Relaxed structures from a DFT study of interstitial O near the interface of amorphous HfO2 on amorphous In2O3

They can include metastable forms and reference structures, such as a clean host or a free molecule. Learned potentials proposed many of the starting structures, and made any amorphous part.

A periodic cell (Hf40In52O159, charge -1, net moment 1 μB), relaxed in r2SCAN:
251
Lattice="11 0 0 0 11 0 0 0 26.2338" pbc="T T T"
O 10.884 9.51 0.04
Hf 7.717 8.18 0.225
Hf 5.583 5.481 0.335
O 9.517 7.183 0.29
O 5.834 9.487 0.269
O 10.975 4.587 0.432
In 9.825 0.248 0.6
O 1.079 0.833 0.574
In 1.802 5.708 0.561
O 3.899 6.454 0.57
O 7.723 0.894 0.731
O 2.718 3.686 1.002
O 2.804 9.655 1.139
In 5.73 0.349 1.392
In 0.765 2.916 1.426
In 4.356 8.296 1.44
O 3.777 1.268 1.6
O 6.528 7.225 1.693
O 8.667 9.377 1.682
O 9.916 1.977 1.872
In 10.708 8.333 1.921
In 7.937 2.847 2.034
O 5.578 4.612 2.113
O 1.478 7.228 2.098
In 2.134 0.133 2.462
O 6.097 2.024 2.636
In 4.184 3.065 2.695
O 1.022 4.726 2.896
O 8.244 4.667 3.102
O 0.218 10.162 3.114
O 5.646 10.13 3.205
O 1.377 1.926 3.29
In 7.5 9.107 3.343
O 4.269 7.461 3.403
In 6.488 5.923 3.469
In 10.166 5.314 3.62
O 9.939 7.423 3.714
In 2.366 6.407 3.777
In 10.3 1.351 3.887
O 8.263 1.899 4.042
O 3.495 4.489 4.186
In 6.351 0.889 4.527
O 2.722 10.502 4.477
O 4.34 1.964 4.62
O 7.12 7.546 4.562
O 10.419 3.365 4.71
In 1.563 3.572 4.668
In 4.272 8.993 4.865
O 7.911 10.36 4.948
In 0.849 9.572 5.098
O 2.271 7.994 5.287
In 8.305 3.529 5.427
O 6.414 4.959 5.403
O 1.225 5.556 5.539
O 10.713 0.411 5.684
O 9.239 5.437 5.687
In 8.953 7.464 5.666
In 4.804 3.66 5.803
In 3.224 0.823 6.096
O 6.696 2.343 6.149
O 5.148 10.651 6.12
O 1.834 2.482 6.414
O 10.385 8.815 6.471
O 4.657 7.856 6.649
In 9.013 10.482 6.666
In 10.739 4.845 7.042
In 2.634 6.639 6.961
In 6.043 6.259 7.136
O 4.2 5.132 7.235
O 7.602 7.822 7.23
O 9.614 2.981 7.338
O 4.232 2.266 7.436
In 0.344 1.484 7.506
O 1.903 10.772 7.488
In 6.025 1.253 7.758
In 5.794 9.217 7.888
O 1.609 4.915 8.059
O 7.434 10.683 8.078
O 10.099 6.41 8.32
O 10.163 10.983 8.399
In 2.989 3.507 8.547
O 1.718 7.587 8.544
O 7.301 5.069 8.551
In 0.331 9.104 8.584
O 4.728 10.832 8.895
In 8.267 7.044 9.132
O 5.967 7.53 9.152
O 1.566 1.998 9.298
In 8.701 3.347 9.26
In 2.682 0.144 9.497
O 6.654 2.302 9.479
In 0.756 5.931 9.667
O 9.518 8.777 9.731
O 10.536 4.137 9.764
In 8.637 10.693 10.036
In 6.069 4.41 10.148
O 4.095 4.033 10.187
O 1.376 9.819 10.369
O 9.322 1.657 10.568
In 5.618 0.759 10.689
O 6.654 9.931 10.813
In 0.412 2.703 10.998
O 3.655 0.936 11.205
O 7.891 4.17 11.194
In 5.686 7.88 11.207
O 1.708 4.659 11.324
O 0.39 7.066 11.338
O 7.925 7.157 11.252
O 3.562 7.333 11.294
O 5.75 5.773 11.751
In 9.654 8.18 11.834
In 1.938 8.481 11.887
In 3.656 5.319 11.953
O 8.887 10.158 12.221
In 8.319 2.483 12.332
O 6.619 1.248 12.407
O 1.179 1.65 12.718
O 10.275 3.542 12.666
In 0.294 5.355 12.774
In 7.685 5.657 12.806
In 3.226 2.063 12.881
O 4.427 3.664 13.112
O 5.798 8.638 13.194
O 0.162 8.958 13.222
In 6.969 10.327 13.156
O 9.592 6.58 13.417
O 3.084 9.045 13.544
O 9.288 1.533 13.945
In 10.117 10.64 13.861
O 7.22 3.584 13.993
O 1.303 6.745 14.046
O 1.522 4.089 14.15
O 4.056 6.035 14.209
Hf 0.235 2.591 14.444
O 3.726 0.935 14.537
O 6.755 6.047 14.632
Hf 4.49 8.066 14.745
Hf 5.382 4.373 14.802
In 2.218 10.421 14.786
Hf 10.575 7.661 15.014
O 9.02 9.205 15.017
O 6.973 0.342 15.097
O 0.529 0.56 15.149
O 9.714 3.651 15.299
Hf 7.988 2.364 15.512
Hf 2.407 5.498 15.526
O 1.024 8.851 15.748
O 0.361 5.877 15.811
O 3.56 3.832 15.873
O 6.072 8.415 15.908
O 3.796 9.779 16.084
Hf 4.957 0.673 16.172
O 5.975 2.641 16.204
O 9.112 6.614 16.295
O 3.255 7.247 16.28
O 0.866 2.604 16.539
Hf 7.106 6.888 16.536
O 9.14 1.062 16.56
Hf 8.181 10.233 16.635
O 5.63 5.367 16.688
Hf 9.848 4.821 16.88
O 8.149 3.642 17.205
Hf 2.263 8.63 17.345
Hf 0.09 0.827 17.439
O 10.165 9.929 17.363
O 6.207 10.715 17.426
O 2.021 5.122 17.515
O 3.726 1.251 17.614
Hf 2.614 3.156 17.649
O 7.947 8.509 17.801
O 1.663 10.55 17.795
Hf 6.324 4.117 18.022
O 0.675 7.551 18.161
O 7.379 5.854 18.365
O 4.45 3.54 18.551
O 10.681 4.539 18.7
O 1.49 1.736 18.926
Hf 10.022 8.645 18.913
O 8.283 10.676 18.853
O 10.075 1.638 19.064
Hf 6.526 9.768 19.146
O 3.145 9.08 19.198
Hf 2.93 0.214 19.354
Hf 1.255 5.873 19.375
O 5.82 7.935 19.435
O 2.141 3.912 19.692
O 3.191 6.276 19.705
O 4.939 10.812 19.905
O 9.013 7.279 19.988
Hf 0.22 3.025 20.107
O 6.146 4.492 20.171
Hf 7.108 6.471 20.273
O 10.442 9.986 20.32
Hf 8.913 0.692 20.452
Hf 4.091 3.747 20.52
Hf 4.019 7.757 20.546
O 7.176 1.871 20.634
O 0.474 7.536 20.635
O 3.669 1.775 20.791
O 7.123 10.282 21.118
O 0.28 4.992 21.17
O 1.927 10.803 21.189
O 8.428 5.199 21.343
O 9.567 2.575 21.354
Hf 5.602 0.844 21.557
O 5.447 6.734 21.574
Hf 9.885 6.598 21.847
Hf 0.842 9.174 21.776
Hf 7.429 3.56 21.855
O 1.073 2.532 21.986
O 3.193 4.762 22.024
O 7.793 7.654 22.084
O 2.768 8.139 22.077
O 5.352 2.896 22.215
O 9.279 0.195 22.41
O 10.009 8.586 22.679
O 4.242 10.961 22.737
Hf 2.454 1.116 22.806
Hf 8.032 9.611 22.907
Hf 1.311 4.495 23.014
O 6.45 4.838 23.238
O 0.671 6.517 23.196
Hf 10.223 1.846 23.276
Hf 6.457 6.856 23.42
O 8.203 2.837 23.543
O 6.766 0.375 23.556
Hf 4.432 4.417 23.634
O 6.153 8.882 23.692
O 0.791 0.627 23.769
O 2.979 2.845 23.838
O 9.243 6.321 23.933
O 1.155 9.074 23.857
O 10.756 3.706 24.014
O 4.543 6.458 24.026
Hf 2.615 7.335 24.019
O 2.47 5.251 24.54
Hf 5.011 10.346 24.546
Hf 10.469 7.908 24.705
O 8.589 9.072 24.837
O 3.112 0.445 24.87
O 3.53 8.932 24.931
O 9.364 1.185 25.03
Hf 7.423 1.8 25.099
In 9.395 4.768 25.339
O 4.972 3.893 25.53
O 6.891 6.589 25.454
O 5.467 1.157 25.606
O 1.281 7.402 25.627
Hf 1.802 10.085 25.596
In 3.528 2.248 25.885
O 7.816 3.643 26.212

A periodic cell (Hf40In52O159, net moment 2 μB), relaxed in r2SCAN:
251
Lattice="11 0 0 0 11 0 0 0 26.2338" pbc="T T T"
O 10.913 9.498 0.039
Hf 7.737 8.176 0.217
O 5.881 9.485 0.247
Hf 5.593 5.49 0.317
O 9.541 7.162 0.271
O 0.003 4.577 0.423
O 3.912 6.469 0.54
In 9.854 0.243 0.592
O 1.108 0.817 0.572
In 1.821 5.701 0.587
O 7.755 0.887 0.718
O 2.742 3.682 0.993
O 2.844 9.645 1.162
In 5.758 0.348 1.375
In 0.79 2.907 1.421
In 4.405 8.293 1.448
O 3.801 1.263 1.585
O 6.531 7.228 1.678
O 8.695 9.358 1.675
O 9.942 1.971 1.866
In 10.726 8.333 1.931
In 7.962 2.842 2.021
O 5.585 4.617 2.094
O 1.49 7.226 2.109
In 2.163 0.133 2.472
O 6.119 2.022 2.621
In 4.205 3.062 2.686
O 1.035 4.719 2.892
O 8.255 4.667 3.084
O 0.235 10.166 3.113
O 5.656 10.117 3.177
O 1.397 1.924 3.29
In 7.514 9.105 3.332
O 4.285 7.442 3.404
In 6.492 5.918 3.459
In 10.175 5.308 3.608
O 9.955 7.418 3.715
In 2.379 6.403 3.785
In 10.317 1.349 3.884
O 8.28 1.901 4.032
O 3.508 4.48 4.179
In 6.364 0.887 4.513
O 7.13 7.542 4.547
O 2.731 10.497 4.48
O 4.353 1.954 4.608
O 10.436 3.363 4.721
In 1.58 3.565 4.667
In 4.275 8.984 4.853
O 7.921 10.362 4.931
In 0.856 9.568 5.099
O 2.272 7.992 5.288
In 8.313 3.526 5.42
O 6.418 4.956 5.394
O 1.247 5.548 5.543
O 10.724 0.412 5.685
O 9.24 5.434 5.67
In 8.956 7.462 5.659
In 4.812 3.655 5.793
In 3.235 0.816 6.094
O 6.708 2.34 6.138
O 5.158 10.639 6.103
O 1.845 2.486 6.431
O 10.387 8.812 6.471
O 4.651 7.848 6.631
In 9.02 10.484 6.652
In 10.744 4.845 7.014
In 2.634 6.638 6.969
In 6.036 6.257 7.117
O 4.193 5.123 7.233
O 7.599 7.814 7.218
O 4.246 2.261 7.42
O 9.63 2.99 7.364
In 0.345 1.482 7.513
O 1.906 10.768 7.486
In 6.037 1.254 7.749
In 5.795 9.229 7.846
O 1.586 4.906 8.075
O 7.441 10.685 8.053
O 10.088 6.393 8.308
O 10.164 10.976 8.399
In 2.963 3.479 8.509
O 7.286 5.066 8.551
O 1.715 7.576 8.561
In 0.32 9.091 8.584
O 4.73 10.837 8.88
In 8.257 7.036 9.117
O 5.933 7.537 9.107
O 1.551 1.984 9.32
In 8.695 3.364 9.277
In 2.677 0.12 9.49
O 6.653 2.299 9.475
In 0.727 5.926 9.671
O 9.504 8.765 9.724
O 10.496 4.166 9.857
In 8.644 10.706 10.015
In 6.032 4.386 10.117
O 4.059 3.97 10.174
O 1.358 9.809 10.379
O 9.315 1.672 10.588
In 5.621 0.765 10.682
O 6.682 9.96 10.782
In 0.392 2.698 11.029
In 5.668 7.885 11.132
O 3.654 0.826 11.227
O 7.83 4.171 11.22
O 7.868 7.159 11.232
O 1.664 4.644 11.363
O 0.351 7.054 11.354
O 3.547 7.334 11.397
O 5.682 5.765 11.696
In 9.604 8.176 11.822
In 3.612 5.253 11.924
In 1.898 8.477 11.906
O 8.9 10.18 12.196
O 6.605 1.268 12.425
In 8.298 2.506 12.356
O 10.22 3.534 12.728
O 1.157 1.677 12.765
In 0.212 5.359 12.766
In 7.557 5.666 12.818
In 3.224 1.967 12.874
O 4.429 3.565 13.086
O 5.776 8.675 13.089
In 6.976 10.338 13.138
O 0.128 8.927 13.243
O 9.472 6.572 13.394
O 3.033 8.956 13.626
In 10.128 10.653 13.825
O 9.247 1.541 13.99
O 7.214 3.688 14.1
O 3.821 5.858 14.124
O 1.092 6.747 14.146
O 1.368 4.15 14.226
O 3.762 0.869 14.535
Hf 0.165 2.604 14.507
O 6.346 6.212 14.505
Hf 4.532 7.78 14.477
Hf 5.24 4.301 14.81
In 2.229 10.395 14.815
O 8.911 9.22 14.908
Hf 10.393 7.607 15.027
O 6.946 0.311 15.108
O 0.524 0.527 15.143
O 9.674 3.634 15.494
Hf 7.945 2.325 15.552
Hf 2.238 5.512 15.572
O 5.796 8.42 15.849
O 3.474 3.828 15.874
O 0.861 8.883 15.866
O 0.192 5.924 16.049
O 8.845 6.582 16.064
O 3.162 7.301 16.122
Hf 4.915 0.614 16.228
O 5.899 2.619 16.181
O 3.623 9.946 16.341
O 0.932 2.499 16.548
Hf 6.913 6.939 16.499
O 9.156 0.975 16.574
Hf 8.156 10.197 16.562
O 5.608 5.338 16.709
Hf 9.536 4.893 17.042
O 10.215 9.728 17.206
O 8.087 3.398 17.34
Hf 2.356 8.645 17.393
Hf 0.11 0.834 17.452
O 6.308 10.822 17.494
O 2.049 5.132 17.558
O 7.722 8.495 17.634
O 3.706 1.265 17.671
Hf 2.61 3.141 17.676
Hf 6.309 4.06 18.017
O 1.517 10.456 18.015
O 0.761 7.554 18.22
O 7.593 5.74 18.25
O 4.447 3.526 18.557
O 10.661 4.556 18.687
O 8.538 10.395 18.864
O 10.068 1.636 19.044
O 1.489 1.734 18.953
Hf 10.201 8.71 19.042
Hf 6.61 9.71 19.123
O 3.228 9.044 19.21
Hf 2.958 0.202 19.385
Hf 1.279 5.873 19.374
O 5.859 7.884 19.379
O 2.148 3.905 19.706
O 3.223 6.26 19.734
O 9.06 7.341 19.896
O 4.99 10.758 19.905
Hf 0.225 3.032 20.1
O 6.186 4.514 20.107
Hf 7.186 6.455 20.201
O 10.569 10.07 20.418
Hf 8.946 0.669 20.453
Hf 4.111 3.75 20.52
O 7.215 1.857 20.584
Hf 4.075 7.728 20.572
O 0.483 7.598 20.658
O 3.704 1.764 20.778
O 7.204 10.287 21.065
O 0.301 5.017 21.162
O 2.023 10.782 21.219
O 9.588 2.572 21.338
O 8.472 5.213 21.296
Hf 5.638 0.832 21.524
O 5.543 6.706 21.535
Hf 7.478 3.554 21.821
Hf 9.916 6.628 21.86
Hf 0.921 9.197 21.854
O 1.097 2.546 21.98
O 3.222 4.761 22.021
O 7.859 7.656 22.023
O 2.819 8.114 22.102
O 5.398 2.905 22.157
O 9.281 0.22 22.406
O 10.05 8.612 22.708
O 4.291 10.98 22.736
Hf 2.495 1.126 22.81
Hf 8.068 9.616 22.907
Hf 1.336 4.508 23.008
O 6.504 4.818 23.213
O 0.674 6.522 23.209
Hf 10.257 1.855 23.266
Hf 6.548 6.832 23.393
O 6.808 0.353 23.536
O 8.222 2.817 23.508
Hf 4.478 4.418 23.619
O 6.188 8.862 23.643
O 0.81 0.6 23.709
O 3.027 2.845 23.833
O 9.228 6.331 23.906
O 1.215 9.058 23.9
O 10.772 3.721 24
O 4.613 6.45 24.001
Hf 2.675 7.325 24.055
O 2.514 5.251 24.522
Hf 5.056 10.332 24.53
Hf 10.504 7.906 24.721
O 8.608 9.07 24.834
O 3.134 0.435 24.863
O 9.406 1.192 25.022
O 3.586 8.921 24.953
Hf 7.46 1.799 25.086
In 9.421 4.79 25.343
O 6.924 6.58 25.443
O 5.007 3.891 25.514
O 5.502 1.15 25.582
O 1.312 7.378 25.639
Hf 1.851 10.075 25.635
In 3.567 2.245 25.875
O 7.855 3.63 26.191

A periodic cell (Hf40In52O159, charge -2), relaxed in r2SCAN:
251
Lattice="11 0 0 0 11 0 0 0 26.2338" pbc="T T T"
O 10.888 9.496 0.045
Hf 7.723 8.17 0.22
Hf 5.612 5.455 0.338
O 9.524 7.165 0.281
O 5.845 9.473 0.272
O 10.993 4.573 0.423
In 1.821 5.694 0.533
In 9.836 0.241 0.593
O 1.085 0.811 0.582
O 3.924 6.429 0.565
O 7.73 0.885 0.73
O 2.726 3.669 1.004
O 2.816 9.629 1.151
In 5.737 0.332 1.396
In 0.771 2.907 1.44
In 4.375 8.272 1.441
O 3.779 1.246 1.604
O 6.543 7.2 1.69
O 8.672 9.355 1.687
O 9.923 1.961 1.877
In 10.712 8.308 1.925
In 7.942 2.83 2.039
O 5.587 4.589 2.119
O 1.479 7.192 2.087
In 2.138 0.11 2.472
O 6.099 2.003 2.641
In 4.187 3.043 2.701
O 1.022 4.689 2.9
O 8.261 4.655 3.085
O 0.225 10.133 3.121
O 5.656 10.106 3.207
O 1.379 1.9 3.296
O 4.273 7.44 3.401
In 7.515 9.086 3.356
In 6.509 5.897 3.471
In 10.177 5.289 3.643
O 9.952 7.399 3.724
In 2.367 6.376 3.768
In 10.3 1.323 3.895
O 8.261 1.879 4.042
O 3.492 4.468 4.186
In 6.347 0.866 4.535
O 2.72 10.478 4.49
O 4.332 1.942 4.625
O 7.141 7.518 4.565
O 10.419 3.332 4.715
In 1.563 3.543 4.679
In 4.27 8.971 4.867
O 7.915 10.346 4.955
In 0.848 9.543 5.114
O 2.271 7.962 5.273
In 8.307 3.491 5.447
O 6.42 4.931 5.399
O 1.206 5.527 5.53
O 10.709 0.379 5.69
O 9.239 5.4 5.693
In 8.967 7.428 5.69
In 4.804 3.639 5.807
In 3.22 0.794 6.119
O 5.144 10.636 6.124
O 6.685 2.316 6.153
O 1.821 2.445 6.42
O 10.386 8.788 6.482
O 4.658 7.846 6.646
In 9.011 10.444 6.683
In 2.627 6.603 6.947
In 10.729 4.795 7.064
In 6.04 6.245 7.133
O 4.202 5.121 7.218
O 7.6 7.803 7.234
O 9.584 2.934 7.323
O 4.226 2.256 7.436
In 0.343 1.442 7.523
O 1.9 10.74 7.51
In 6.01 1.229 7.767
In 5.778 9.199 7.911
O 1.617 4.878 8.043
O 7.422 10.663 8.079
O 10.09 6.388 8.302
O 10.158 10.954 8.414
O 7.295 5.047 8.539
O 1.711 7.55 8.518
In 2.973 3.46 8.573
In 0.334 9.07 8.639
O 4.702 10.816 8.902
In 8.265 7.018 9.135
O 5.951 7.5 9.149
O 1.555 1.953 9.312
In 8.683 3.313 9.256
O 6.638 2.283 9.479
In 2.654 0.079 9.559
O 10.542 4.089 9.69
In 0.759 5.904 9.652
O 9.488 8.763 9.723
In 8.614 10.679 10.046
In 6.065 4.403 10.147
O 4.092 4.041 10.175
O 1.395 9.717 10.426
O 9.307 1.642 10.57
In 5.595 0.749 10.702
O 6.629 9.918 10.797
In 0.396 2.7 11
O 3.639 0.978 11.203
O 7.894 4.157 11.176
O 7.908 7.141 11.243
In 5.672 7.857 11.207
O 1.698 4.632 11.294
O 0.322 7.036 11.287
O 3.555 7.314 11.304
O 5.75 5.75 11.752
In 9.63 8.173 11.834
In 3.645 5.313 11.957
In 1.902 8.341 12.052
O 8.867 10.154 12.216
In 8.309 2.479 12.337
O 6.617 1.231 12.406
O 1.149 1.635 12.716
O 10.265 3.558 12.656
In 0.319 5.367 12.778
In 7.682 5.641 12.811
In 3.187 2.081 12.898
O 4.418 3.66 13.102
O 5.829 8.603 13.187
O 0.128 8.962 13.211
In 6.962 10.312 13.165
O 9.577 6.565 13.402
O 3.163 9.148 13.531
O 9.28 1.531 13.942
O 1.406 6.792 13.876
In 10.102 10.629 13.872
O 7.211 3.588 13.985
O 1.527 4.054 14.129
O 4.067 6.044 14.193
Hf 0.208 2.595 14.446
O 3.711 0.976 14.56
O 6.745 6.05 14.629
Hf 4.483 8.077 14.726
Hf 5.354 4.395 14.798
In 2.218 10.444 14.787
Hf 10.645 7.58 14.964
O 9.022 9.194 15.016
O 6.963 0.339 15.094
O 0.517 0.565 15.153
O 9.689 3.649 15.31
Hf 7.972 2.37 15.517
Hf 2.335 5.546 15.457
O 1.031 8.844 15.726
O 3.538 3.879 15.851
O 0.304 5.83 15.858
O 6.062 8.434 15.896
O 3.789 9.8 16.103
Hf 4.954 0.68 16.174
O 5.95 2.647 16.191
O 3.24 7.261 16.249
O 9.08 6.632 16.262
O 0.869 2.612 16.532
Hf 7.094 6.899 16.518
O 9.133 1.06 16.554
Hf 8.191 10.223 16.614
O 5.628 5.378 16.691
Hf 9.831 4.86 16.876
O 8.126 3.605 17.219
Hf 2.268 8.646 17.325
Hf 0.088 0.844 17.431
O 10.172 9.942 17.358
O 6.223 10.736 17.432
O 2.047 5.158 17.508
O 3.73 1.265 17.619
Hf 2.614 3.204 17.613
O 7.942 8.518 17.8
O 1.658 10.564 17.787
Hf 6.325 4.119 18.011
O 0.682 7.581 18.168
O 7.402 5.851 18.352
O 4.448 3.548 18.544
O 10.683 4.557 18.699
O 1.487 1.752 18.922
Hf 10.022 8.668 18.903
O 8.305 10.658 18.87
O 10.07 1.65 19.063
Hf 6.536 9.774 19.136
O 3.146 9.088 19.19
Hf 2.929 0.234 19.331
Hf 1.265 5.885 19.343
O 5.825 7.939 19.422
O 2.139 3.926 19.687
O 3.204 6.272 19.722
O 4.939 10.818 19.898
O 9.023 7.287 19.982
Hf 0.221 3.041 20.093
O 6.149 4.5 20.165
Hf 7.118 6.477 20.253
O 10.455 9.997 20.323
Hf 8.92 0.699 20.452
Hf 4.084 3.763 20.505
Hf 4.025 7.771 20.533
O 7.18 1.874 20.633
O 0.485 7.542 20.642
O 3.674 1.786 20.784
O 7.115 10.289 21.125
O 0.281 5.001 21.173
O 1.937 10.812 21.188
O 8.428 5.209 21.34
O 9.568 2.587 21.354
Hf 5.594 0.853 21.538
O 5.459 6.744 21.562
Hf 7.431 3.567 21.847
Hf 9.894 6.606 21.836
Hf 0.849 9.182 21.769
O 1.076 2.543 21.984
O 3.191 4.761 22.03
O 7.801 7.664 22.081
O 2.783 8.15 22.075
O 5.354 2.903 22.209
O 9.279 0.203 22.412
O 10.018 8.594 22.68
O 4.253 10.974 22.742
Hf 2.45 1.118 22.801
Hf 8.035 9.615 22.905
Hf 1.309 4.501 23.005
O 6.454 4.838 23.237
O 0.68 6.526 23.2
Hf 10.224 1.859 23.271
Hf 6.459 6.857 23.404
O 8.195 2.835 23.54
O 6.779 0.369 23.577
Hf 4.437 4.411 23.629
O 6.158 8.88 23.694
O 0.787 0.638 23.759
O 2.99 2.837 23.843
O 9.254 6.323 23.928
O 1.167 9.082 23.855
O 10.752 3.717 24.01
O 4.543 6.456 24.006
Hf 2.626 7.336 24.006
O 2.47 5.25 24.542
Hf 5.017 10.346 24.544
Hf 10.48 7.908 24.696
O 8.597 9.07 24.839
O 3.109 0.43 24.875
O 3.545 8.922 24.934
O 9.372 1.199 25.035
Hf 7.426 1.797 25.097
In 9.401 4.78 25.348
O 6.894 6.585 25.445
O 4.979 3.882 25.525
O 5.469 1.15 25.615
O 1.299 7.414 25.625
Hf 1.815 10.059 25.611
In 3.531 2.234 25.885
O 7.812 3.652 26.218

A periodic cell (Hf40In52O159, charge +1, net moment 1 μB), relaxed in r2SCAN:
251
Lattice="11 0 0 0 11 0 0 0 26.2338" pbc="T T T"
O 10.898 9.503 0.008
Hf 7.716 8.161 0.216
O 5.844 9.504 0.245
Hf 5.476 5.55 0.275
O 9.525 7.19 0.302
O 10.951 4.594 0.426
O 1.065 0.859 0.543
In 9.831 0.233 0.635
O 3.808 6.527 0.556
O 7.73 0.875 0.743
In 1.746 5.742 0.708
O 2.701 3.715 0.98
O 2.801 9.721 1.103
In 5.718 0.384 1.369
In 0.754 2.905 1.351
In 4.319 8.347 1.465
O 3.776 1.317 1.575
O 6.431 7.284 1.663
O 8.65 9.368 1.676
O 9.894 2.009 1.864
In 10.691 8.377 1.909
In 7.92 2.89 2.013
O 5.539 4.67 2.054
O 1.496 7.362 2.143
In 2.119 0.188 2.429
O 6.086 2.068 2.622
In 4.172 3.122 2.669
O 1.015 4.857 2.874
O 8.214 4.748 3.022
O 0.168 10.255 3.054
O 5.572 10.201 3.197
O 1.365 2.007 3.255
In 7.414 9.187 3.304
In 6.451 5.963 3.43
O 4.212 7.548 3.454
In 10.117 5.377 3.571
In 2.327 6.518 3.847
O 10.008 7.498 3.755
In 10.282 1.474 3.882
O 8.236 2.02 4.079
O 3.493 4.551 4.166
In 6.309 0.983 4.539
O 7.114 7.592 4.495
O 2.648 10.589 4.473
O 4.324 2.027 4.628
In 1.563 3.661 4.618
O 10.421 3.479 4.719
In 4.197 9.086 4.899
O 7.827 10.443 4.916
In 0.756 9.645 5.018
O 6.383 5.026 5.404
O 2.195 8.115 5.386
In 8.259 3.618 5.471
O 9.2 5.523 5.648
O 1.281 5.633 5.582
In 8.914 7.553 5.631
O 10.67 0.512 5.665
In 4.765 3.735 5.806
In 3.158 0.919 6.089
O 6.661 2.397 6.213
O 5.051 10.704 6.169
O 1.798 2.623 6.411
O 10.322 8.946 6.463
In 8.923 10.62 6.621
O 4.577 7.92 6.699
In 10.739 4.963 6.963
In 6.009 6.338 7.147
In 2.603 6.789 7.069
O 4.152 5.212 7.248
O 7.557 7.895 7.178
O 9.601 3.136 7.38
In 0.287 1.638 7.486
O 4.161 2.345 7.47
O 1.837 10.945 7.541
In 5.954 1.365 7.864
In 5.716 9.329 7.895
O 1.547 5.117 8.14
O 7.361 10.767 8.081
O 10.045 0.168 8.35
O 10.06 6.491 8.271
In 2.957 3.686 8.523
In 0.259 9.34 8.469
O 7.26 5.148 8.595
O 1.692 7.8 8.754
O 4.682 10.939 9.026
In 8.243 7.178 9.092
O 5.986 7.65 9.138
O 1.477 2.241 9.314
In 8.636 3.443 9.296
In 2.648 0.459 9.51
O 6.602 2.37 9.594
In 0.553 5.997 9.726
O 9.53 8.868 9.695
O 10.392 4.298 9.934
In 8.596 10.8 9.997
O 4.037 4.193 10.191
In 6.029 4.495 10.201
O 1.214 10.158 10.291
O 9.31 1.784 10.621
In 5.564 0.82 10.886
In 2.085 8.453 10.946
O 6.666 10.009 10.889
In 0.329 2.87 11.074
O 3.721 7.351 11.096
O 7.917 7.272 11.229
In 5.779 7.985 11.212
O 3.575 1.145 11.299
O 7.832 4.247 11.279
O 0.45 7.193 11.409
O 1.645 4.774 11.512
O 5.748 5.872 11.811
In 9.665 8.257 11.859
In 3.659 5.383 11.984
O 9.013 10.295 12.075
In 8.291 2.586 12.412
O 6.705 1.227 12.536
O 0.968 1.588 12.702
In 7.668 5.771 12.833
O 10.254 3.671 12.854
In 3.044 2.226 13.02
In 0.247 5.515 12.974
O 2.65 9.42 12.985
O 4.492 3.65 13.099
In 10.557 0.001 13.243
O 5.682 8.793 13.237
In 7.193 10.278 13.246
O 9.493 6.701 13.409
O 0.009 9.004 13.399
O 2.97 8.239 13.514
O 9.281 1.561 13.986
O 7.284 3.691 14.17
O 1.626 3.916 14.21
O 3.973 5.962 14.191
O 3.651 1.042 14.6
Hf 0.145 2.638 14.594
O 6.526 6.264 14.595
Hf 5.369 4.336 14.809
O 0.762 6.402 14.801
Hf 4.783 7.898 14.846
O 8.628 9.17 14.755
In 2.284 10.478 14.921
O 6.938 0.356 15.146
O 0.504 0.538 15.096
Hf 10.462 8.05 15.126
Hf 2.421 5.481 15.545
Hf 7.979 2.229 15.578
O 9.725 3.619 15.645
O 1.292 8.809 15.676
O 4.021 9.711 15.806
O 3.615 3.838 15.944
Hf 4.994 0.618 16.15
O 6.246 8.433 16.053
O 5.941 2.6 16.187
O 9.256 6.472 16.272
O 3.389 7.144 16.366
Hf 7.251 6.815 16.534
Hf 8.108 10.072 16.505
O 9.157 0.849 16.563
O 0.926 2.406 16.594
O 5.778 5.327 16.721
O 10.117 9.418 16.901
Hf 9.446 4.695 17.305
Hf 0.106 0.719 17.387
O 1.756 5.018 17.391
Hf 2.254 8.439 17.408
O 8.072 3.203 17.457
O 6.267 10.716 17.485
O 3.71 1.114 17.591
Hf 2.604 3.079 17.649
O 7.945 8.342 17.821
O 1.613 10.393 17.781
Hf 6.286 3.956 18.018
O 0.657 7.446 18.125
O 7.709 5.578 18.283
O 4.446 3.387 18.548
O 10.646 4.408 18.808
Hf 9.93 8.601 18.819
O 8.502 10.383 18.809
O 1.537 1.621 18.942
O 10.121 1.521 19.028
Hf 6.596 9.652 19.127
O 3.201 9.004 19.174
Hf 2.969 0.11 19.355
Hf 1.24 5.782 19.398
O 5.878 7.804 19.379
O 2.171 3.849 19.636
O 3.171 6.259 19.569
O 9.105 7.16 19.928
O 4.99 10.671 19.92
Hf 0.282 2.879 20.132
O 6.16 4.447 20.089
Hf 7.178 6.379 20.247
O 10.536 9.87 20.24
Hf 8.97 0.575 20.425
Hf 4.132 3.621 20.523
Hf 4.059 7.644 20.53
O 7.233 1.768 20.584
O 0.559 7.384 20.661
O 3.703 1.659 20.777
O 7.221 10.204 21.05
O 0.331 4.873 21.186
O 1.971 10.699 21.196
O 9.62 2.448 21.334
O 8.467 5.098 21.306
Hf 5.66 0.737 21.544
O 5.506 6.635 21.546
Hf 0.885 9.059 21.743
Hf 7.481 3.453 21.831
Hf 9.937 6.499 21.85
O 1.123 2.422 21.989
O 3.24 4.692 21.962
O 7.831 7.563 21.998
O 5.407 2.813 22.15
O 2.821 8.011 22.074
O 9.357 0.085 22.368
O 10.041 8.492 22.644
O 4.284 10.884 22.721
Hf 2.512 1.027 22.806
Hf 8.074 9.528 22.88
Hf 1.357 4.411 23.022
O 6.498 4.75 23.201
O 0.646 6.41 23.232
Hf 10.268 1.738 23.281
Hf 6.557 6.765 23.415
O 6.808 0.291 23.492
O 8.257 2.745 23.505
Hf 4.47 4.379 23.605
O 6.193 8.797 23.652
O 0.852 0.538 23.809
O 3.019 2.799 23.796
O 1.179 8.982 23.837
O 9.188 6.262 23.907
O 10.8 3.604 24.014
O 4.638 6.398 24.074
Hf 2.652 7.273 24.055
O 2.549 5.202 24.468
Hf 5.053 10.278 24.54
Hf 10.486 7.845 24.705
O 8.601 8.999 24.801
O 3.168 0.425 24.855
O 3.54 8.903 24.921
O 9.384 1.07 25.007
Hf 7.46 1.74 25.09
In 9.409 4.692 25.286
O 4.979 3.886 25.516
O 6.925 6.538 25.467
Hf 1.798 10.098 25.536
O 5.503 1.134 25.552
O 1.274 7.317 25.627
In 3.549 2.254 25.859
O 7.876 3.544 26.154
